Calculated properties

Ba8RhPd2 (space group C2/m) by r2SCAN+rVV10 → ρ × λ (worst axis) 106 ×10⁻¹⁶ Ω m²
Ba$_2$NiZn$_2$ (space group R$\bar{3}$m, rhombohedral) by DFT (r2SCAN) → ρ × λ (worst axis) 121 ×10⁻¹⁶ Ω m²
Y$_8$C$_5$ (space group C2/m, monoclinic) by DFT (r2SCAN) → ρ × λ (worst axis) 247 ×10⁻¹⁶ Ω m²
SrCa$_5$ (space group Cm, monoclinic) by DFT (r2SCAN) → ρ × λ (worst axis) 126 ×10⁻¹⁶ Ω m², transport spin polarization -58 %
Ba$_6$CuAg (space group P$\bar{3}$1c, trigonal) by DFT (r2SCAN) → ρ × λ (worst axis) 91.9 ×10⁻¹⁶ Ω m², transport spin polarization 20 %
BaSr$_4$Ca$_2$ (space group C2/m, monoclinic) by DFT (r2SCAN) → ρ × λ (worst axis) 326 ×10⁻¹⁶ Ω m²
SrRuB (space group P4/nmm, tetragonal) by r2SCAN+rVV10 → ρ × λ (worst axis) 171 ×10⁻¹⁶ Ω m²
Y$_4$CN (space group Imma, orthorhombic) by DFT (r2SCAN) → ρ × λ (worst axis) 46.1 ×10⁻¹⁶ Ω m²
Ti5CrMn4 (space group P4/mmm) by DFT (r2SCAN) → ρ × λ (worst axis) 33.3 ×10⁻¹⁶ Ω m², transport spin polarization -24 %
Ba$_2$Ni$_2$Zn (space group C2/m, monoclinic) by r2SCAN+rVV10 → ρ × λ (worst axis) 53.8 ×10⁻¹⁶ Ω m²
Ba$_2$MgCu$_2$ (space group R$\bar{3}$m, rhombohedral) by r2SCAN+rVV10 → ρ × λ (worst axis) 31.7 ×10⁻¹⁶ Ω m²
Ba$_2$Ir$_2$GeSi (space group P4mm, tetragonal) by r2SCAN+rVV10 → ρ × λ (worst axis) 70.5 ×10⁻¹⁶ Ω m²
Sr5Ca7 (space group Pmm2) by DFT (r2SCAN) → ρ × λ (worst axis) 186 ×10⁻¹⁶ Ω m², transport spin polarization 16 %
Ca4RhSn (space group C2/c) by DFT (r2SCAN) → ρ × λ (worst axis) 76.4 ×10⁻¹⁶ Ω m²
Y$_3$AlO (space group Cmcm, orthorhombic) by DFT (r2SCAN) → ρ × λ (worst axis) 237 ×10⁻¹⁶ Ω m²
Ca$_4$C$_3$S (space group R3m, rhombohedral) by r2SCAN+rVV10 → ρ × λ (worst axis) 862 ×10⁻¹⁶ Ω m², transport spin polarization 100 %
LaY3Ru (space group P-1) by DFT (r2SCAN) → ρ × λ (worst axis) 51.5 ×10⁻¹⁶ Ω m²
Ba$_3$Sr$_2$Pt$_2$ (space group C2/m, monoclinic) by DFT (r2SCAN) → ρ × λ (worst axis) 69.5 ×10⁻¹⁶ Ω m², transport spin polarization 16 %
ScMnGa$_4$ (space group Pmma, orthorhombic) by DFT (r2SCAN) → ρ × λ (worst axis) 32.4 ×10⁻¹⁶ Ω m²
Sr$_6$AgZn (space group I4/mmm, tetragonal) by DFT (r2SCAN) → ρ × λ (worst axis) 46.0 ×10⁻¹⁶ Ω m²
Sr$_5$Ni$_4$Zn (space group C2/m, monoclinic) by DFT (r2SCAN) → ρ × λ (worst axis) 50.2 ×10⁻¹⁶ Ω m²
Sr9In4 (space group I4/m) by DFT (r2SCAN) → ρ × λ (worst axis) 111 ×10⁻¹⁶ Ω m²